formula; symmetry; theory; remark; top optical phonon [cm-1]
rocksalt ScAs; Fm-3m; r²SCAN; without LO-TO splitting; 234